GGA-PBE predicts that a sheet of AlN (+1.6% uniaxial strain along a shortest lattice vector, other dimensions held) has an energy relative to the unstrained cell of 4.719 meV/atom and a uniaxial stress, positive in tension of 2.208 N/m. SevenNet-l3i5 (machine-learned potential) gives K2NbO6Ta in R3m ((11-20) plane strained biaxially by -3%) an energy relative to the unstrained cell of 20.86 meV/atom and a mean in-plane stress, positive in tension of -9.365 GPa. PBE+D3(BJ) gives Mo2Se3Te in P3m1 (-3% biaxial strain in the (0001) plane) an energy relative to the unstrained cell of 26.05 meV/atom and a mean in-plane stress, positive in tension of -6.910 GPa. SCAN predicts that CuAu-ordered AsGa2Sb ((110) plane strained biaxially by -1.6%) has an energy relative to the unstrained cell of 4.314 meV/atom and a mean in-plane stress, positive in tension of -1.889 GPa.